DFT results

compound, space group, case, theory, remark, result
Cu3YP2, P-3m1, "zinc dopant on a copper site (7-fold site), doped with 3.7% zinc", DFT (PBEsol), -, density of states within about 0.4 eV of the Fermi level 0.152 states/eV per atom
ZnBa2NAs, P21/m, -, DFT (PBEsol), -, hole mass (harmonic mean over directions) 0.269 m_e; shear modulus (Hill average) 24.37 GPa; Young's modulus (Hill average) 62.33 GPa; Poisson's ratio (Hill average) 0.279; longitudinal speed of sound in a polycrystal 3.752 km/s; transverse speed of sound in a polycrystal 2.078 km/s
neptunium trihydride (NpH3), P-3m1, "neutral nitrogen interstitial, supercell size: 48 atoms", DFT (r2SCAN), -, density of states within about 0.4 eV of the Fermi level 0.325 states/eV per atom; net spin moment of the cell 0.002 μB; largest spin moment on one atom 3.633 μB
BiSrLi, Pnma, -, AM05, -, theoretical widest gap near the Fermi level 0.534 eV; theoretical gap between filled and empty levels 0.534 eV
In3AsSSe2 (100), Pmn21, 10.3 Å thick film, DFT (PBEsol), -, surface energy 0.42 J/m²
BaAgCuS2, Cmme, -, BEEF-vdW, -, volume 22.9 Å³ per atom
luzonite (Cu3AsS4), -, "platinum dopant on an arsenic site, site fraction 1/4", r2SCAN+rVV10, -, density of states within about 0.4 eV of the Fermi level 0.277 states/eV per atom
Ru3Ti4, R-3, -, DFT (PBEsol), -, volume 14.4 Å³ per atom
CuEuOSe (100), P4/nmm, 5.9 Å thick film, BEEF-vdW, -, magnetic moment 1.56 μB per atom
Nb5Ir7, Pmm2, "Cu substituting for Ir (site 5 of 5), 1 in 14", DFT (r2SCAN), -, density of states within about 0.4 eV of the Fermi level 0.779 states/eV per atom
Hg2NbF6, P-31m, "(10-10) surface, 4.3 Å film", DFT (r2SCAN), -, work function 6.16 eV
Ag2GeS3 (010), Cc, 6.0 Å thick film, hybrid DFT (HSE06), -, ionization energy 6.40 eV
Pd4Hf3, R-3, "niobium dopant on a hafnium site, site fraction 1/12", DFT (PBEsol), -, density of states within about 0.4 eV of the Fermi level 0.698 states/eV per atom
Li4OBr2, I4/mmm, "(100) surface, 9.7 Å film", rMS-RPBEl, -, electron affinity 1.30 eV
Zn3MgSe2Te2, P3m1, "aluminum dopant on a zinc site (next to 1 Se and 3 Te), site fraction 1/12", DFT (r2SCAN), -, lattice constant a 4.229 Å; lattice constant c 13.99 Å; mean distance from the doped site to its 4 nearest neighbours 2.599 Å; change in volume per atom 1.228 %
AcSrO2I, I4mm, -, SevenNet-l3i5 (machine-learned potential), -, formation energy -2.80 eV per atom
Pt2W (001), Cmcm, 6.8 Å thick film, WC, -, density of states within about 0.2 eV of the Fermi level 0.587 states/eV per atom
Ti3ScMg2S8, R-3m, "selenium dopant on a sulfur site (next to 1 Mg and 3 Ti), site fraction 1/16", DFT (PBEsol), -, substitution energy 0.48 eV
NbLaPO (100), P4/nmm, 12.0 Å thick film, DFT (LDA), -, density of states within about 0.2 eV of the Fermi level 0.406 states/eV per atom
molybdenum disilicide (MoSi2), -, "(101)-cut slab, ~12 Å thick, outermost Si replaced by As", hybrid DFT (HSE06), -, density of states within about 0.2 eV of the Fermi level 0.125 states/eV per atom
InSeF, C2/m, "freestanding sheet, number of layers: 1", HSE06+D3, -, electron affinity 3.83 eV
AlCu4Ag2 (11-20), R3m, 6.8 Å thick film, mBEEF, -, theoretical band gap 0.00 eV
GaPdMg, I4mm, "neutral magnesium-on-gallium antisite defect, 27-atom simulation cell, with respect to the elemental phases", SCAN+rVV10, doubtful: it includes the strain energy of another functional's geometry, formation energy 0.11 eV
Hf2MoPd, Fm-3m, "(110) surface, 4.6 Å film", DFT (PBEsol), doubtful, density of states within about 0.2 eV of the Fermi level 0.667 states/eV per atom
Au3Cu, Pm-3m, -, r2SCAN+SOC, -, density of states within about 0.4 eV of the Fermi level 0.294 states/eV per atom
V3WCr, C2/m, "(001) surface, 17.5 Å film", DFT (r2SCAN), -, mean distance to the nearest neighbour 2.507 Å; distance between the film's outermost nuclei 16.63 Å; shortest distance between two atoms 2.355 Å
Ag4Ti, I4/m, -, DFT (r2SCAN), "doubtful: the average over energy may be far from the value at the Fermi level itself, and can even change the other way", density of states within about 0.2 eV of the Fermi level 0.633 states/eV per atom
InCu2, Fd-3m, -, DFT (LDA), doubtful, density of states within about 0.4 eV of the Fermi level 0.283 states/eV per atom
RhPO5, C2/c, "neutral P interstitial, 28-atom cell", DFT (r2SCAN), -, spin polarisation near the Fermi level -9.69 %; net spin moment of the cell 1 μB; largest spin moment on one atom 0.505 μB
Bi2Sb4Se4Te5, Cm, "freestanding sheet, number of layers: 2", HISS, doubtful, electron affinity 4.48 eV
SnZrS3Se, Pmn21, "freestanding sheet, number of layers: 2", HSE06+D3, doubtful, ionization energy 6.90 eV
4Hb-tantalum(IV) sulfide, -, "nickel dopant on a tantalum site (site 1 of 2), doped with 25% nickel", r2SCAN+rVV10, -, density of states within about 0.4 eV of the Fermi level 0.403 states/eV per atom; spin polarisation near the Fermi level -14.52 %; net spin moment of the cell 0.908 μB; largest spin moment on one atom 0.238 μB